Simulation summary

Compound & Space group & System & Theory & Remark & Result \\
\hline
InScSe$_3$ & P6$_3$/mmc, hexagonal & - & DFT-LDA & - & mass per unit volume 5.163 g/cc; average nearest-neighbor distance 2.622 Å; lattice parameter a 4.273 Å; lattice parameter c 16.14 Å; mean radius of the first coordination shell around the selenium site 2.695 Å \\
wurtzite gallium antimonide & - & - & GGA-PBEsol & - & lowest zone-center optical phonon frequency (negative if imaginary) 34.42 cm⁻¹ \\
PbCdTe$_2$ & P-6m2, hexagonal & - & rev-vdW-DF2 & - & calculated E$_{gap}$ 0.00 eV \\
BiSbSe$_3$ & - & freestanding sheet, +1.5% biaxial strain in its plane & r2SCAN+D4 & doubtful & VBM depth below vacuum 6.01 eV \\